Formula & System & Method & Remark & Result \\
\hline
bare Ru(0001) & reaction Ru(EtCp)(dmpd) → C14H19Ru* + H* (by C-H scission; Ru(EtCp)(dmpd) = (2,4-dimethylpentadienyl)(ethylcyclopentadienyl)ruthenium) at a full inhibitor layer of butanal (bound by butanal → C4H7O* + ½ H2; 3.8 per nm²), less one molecule per cell,, 1.57 nm² cell, gas at 10 Pa & transition-state theory on r²SCAN+rVV10 & not checked against measurements; with estimated vibrations & Arrhenius activation energy of the reaction from the adsorbed state (250 °C) 0.33 eV; log10 of the prefactor of the reaction from the adsorbed state in s⁻¹ (250 °C) 14.0; log10 of the rate constant of the reaction from the adsorbed state in s⁻¹ (250 °C) 10.8; log10 of the reverse rate constant in s⁻¹ (250 °C) 5.6; log10 of the reaction probability per collision (250 °C) -2.0 \\
amorphous SiO2 surface bearing 4.1 OH groups per nm² & reaction O-H* + Hf(NEtMe)4 → O-Hf(NEtMe)3* + HNEtMe (Hf(NEtMe)4 = tetrakis(ethylmethylamido)hafnium) at a full inhibitor layer of bis(dimethylamino)dimethylsilane (bound by SiMe2(NMe2)2 + H* → SiC4H12N* + C2H7N; 2.1 per nm²), less one molecule per cell,, 10 Pa gas pressure, 1.45 nm² cell & transition-state theory on HSE06-D3(BJ)//r²SCAN+rVV10 & not checked against measurements; one patch of a glass that a learned potential made; the reference layer relaxed to a lower form; the slab has a lower form; with estimated vibrations & Arrhenius activation energy of the reaction from the adsorbed state (250 °C) 0.27 eV; log10 of the rate constant of the reaction from the adsorbed state in s⁻¹ (250 °C) 10.7; log10 of the reverse rate constant in s⁻¹ (250 °C) 4.0; log10 of the reaction probability per collision (250 °C) -1.1 \\
clean (110) facet of W & reaction Hf(NMe2)4 → C8H23HfN4* + H* (by C-H scission; Hf(NMe2)4 = tetrakis(dimethylamido)hafnium) at a full inhibitor layer of isopropanol (bound by iPrOH → C3H7O* + ½ H2; 4.0 per nm²), less one molecule per cell,, 10 Pa gas pressure, 1.48 nm² cell & transition-state theory on optB88-vdW//r²SCAN+rVV10 & not checked against measurements; from a constrained structure, not a true saddle; with estimated vibrations & Arrhenius activation energy of the reaction from the adsorbed state (250 °C) 0.86 eV; log10 of the rate constant of the reaction from the adsorbed state in s⁻¹ (250 °C) 0.3; log10 of the reverse rate constant in s⁻¹ (250 °C) 4.2; log10 of the reaction probability per collision (250 °C) -11.6 \\
amorphous Al2O3 with 7.2 OH per nm² & reaction OH* + PhCOOH → C7H5O2* + H2O (PhCOOH = benzoic acid), 1.11 nm² cell, gas at 10 Pa & transition-state theory on r²SCAN+rVV10 & this method missed its lab check on sticking probabilities; a lower path may exist; an unconfirmed saddle; includes a surface proton's move; one patch of a glass that a learned potential made; the slab has a lower form; with estimated vibrations & Arrhenius activation energy of the reaction from the adsorbed state (250 °C) 0.52 eV; log10 of the prefactor of the reaction from the adsorbed state in s⁻¹ (250 °C) 13.6; log10 of the rate constant of the reaction from the adsorbed state in s⁻¹ (250 °C) 8.6 \\
amorphous Si3N4 with surface densities of 4.3 NH2 and 4.3 NH per nm² & reaction C2H3O2* + H2 → AcOH + H* at a full inhibitor layer of acetic acid (bound by AcOH + NH2* → C2H3O2* + NH3; 4.3 per nm²), 10 Pa gas pressure, 1.16 nm² cell & transition-state theory on ωB97M-V//r²SCAN+rVV10 & r2SCAN+rVV10 missed its lab check on layers' densities and losses; its edge-sharing tetrahedra may be unusually reactive; one patch of a glass that a learned potential made; the slab has a lower form & Arrhenius activation energy of the reaction from the adsorbed state (250 °C) 2.22 eV; log10 of the rate constant of the reaction from the adsorbed state in s⁻¹ (250 °C) -12.1; log10 of the reverse rate constant in s⁻¹ (250 °C) -3.8; Arrhenius activation energy of desorption of the gaseous product (250 °C) 0.64 eV; log10 of the rate constant of desorption of the gaseous product in s⁻¹ (250 °C) 10.6; log10 of the reaction probability per collision (250 °C) -24.5 \\
amorphous HfO2 surface bearing 6.7 OH groups per nm² & reaction O-H* + HfI4 → O-HfI3* + HI at a full inhibitor layer of acetylacetone (enol) (bound by Hacac + OH* → C5H7O2* + H2O; 3.3 per nm²), less one molecule per cell,, 10 Pa gas pressure, 1.19 nm² cell & transition-state theory on optB88-vdW//r²SCAN+rVV10 & not checked against measurements; an unconfirmed saddle; one patch of a glass that a learned potential made; with estimated vibrations & Arrhenius activation energy of the reaction from the adsorbed state (250 °C) 1.13 eV; log10 of the rate constant of the reaction from the adsorbed state in s⁻¹ (250 °C) 2.2; log10 of the reverse rate constant in s⁻¹ (250 °C) -1.2; log10 of the reaction probability per collision (250 °C) -3.6 \\
clean (111) facet of Cu & reaction [C2H3O2]* + AlMe2(OiPr) → Me* + [C2H3O2]AlMe(OiPr)* (AlMe2(OiPr) = isopropoxodimethylaluminium) at a full inhibitor layer of acetic acid (bound by AcOH → C2H3O2* + ½ H2; 6.7 per nm²), less one molecule per cell,, 10 Pa gas pressure, 1.48 nm² cell & transition-state theory on rev-vdW-DF2//r²SCAN+rVV10 & not checked against measurements; with estimated vibrations & Arrhenius activation energy of the reaction from the adsorbed state (250 °C) 0.62 eV; log10 of the rate constant of the reaction from the adsorbed state in s⁻¹ (250 °C) 7.1; log10 of the reverse rate constant in s⁻¹ (250 °C) -1.5; log10 of the forward rate per site in s⁻¹, ignoring the reverse reaction (250 °C) 1.9 \\
clean (100) surface of TiN & reaction SiMe2(nBu)(NMe2) → C8H20NSi* + H* (by C-H scission, on the surface's metal atoms; SiMe2(nBu)(NMe2) = butyl(dimethylamino)dimethylsilane), 10 Pa gas pressure, 1.16 nm² cell & transition-state theory on rev-vdW-DF2//r²SCAN+rVV10 & this method missed its lab check on sticking probabilities; crowded by its periodic images & Arrhenius activation energy of the reaction from the adsorbed state (250 °C) 1.38 eV; log10 of the rate constant of the reaction from the adsorbed state in s⁻¹ (250 °C) -1.0; log10 of the reverse rate constant in s⁻¹ (250 °C) 2.5; log10 of the reaction probability per collision (250 °C) -10.3 \\
amorphous TiO2 surface bearing 4.1 OH groups per nm² & reaction O-H* + Ru(tmm)(CO)3 → O-Ru(CO)3(tmm·H)* (Ru(tmm)(CO)3 = tricarbonyl(trimethylenemethane)ruthenium) at a full inhibitor layer of pyridine (bound by pyridine + H* → C5H6N*; 1.4 per nm²), 10 Pa gas pressure, 1.46 nm² cell & transition-state theory on optB88-vdW//r²SCAN+rVV10 & not checked against measurements; a higher saddle may lie on the way; an unconfirmed saddle; one patch of a glass that a learned potential made; the reference layer relaxed to a lower form; with estimated vibrations & Arrhenius activation energy of the reaction from the adsorbed state (250 °C) 0.97 eV; log10 of the rate constant of the reaction from the adsorbed state in s⁻¹ (250 °C) 4.0; log10 of the reverse rate constant in s⁻¹ (250 °C) 6.3; log10 of the forward rate per site in s⁻¹, ignoring the reverse reaction (250 °C) -2.1 \\